compound & space group & method & result \\
\hline
Sr5Cr3F19 & P1 & HSE06 & theoretical direct band gap 4.65 eV \\
Li2C2 & Immm & HSE06 & theoretical direct band gap 4.73 eV; theoretical band gap with SOC 4.73 eV \\
K4BaV2S8 & Ibam & HSE06 & theoretical direct band gap 2.53 eV; theoretical band gap with SOC 2.50 eV \\
Tl2CdBr2F2 & I4/mmm & HSE06 & theoretical direct band gap 4.03 eV; theoretical band gap with SOC 2.85 eV; theoretical minimum vertical band gap in the presence of SOC 3.86 eV \\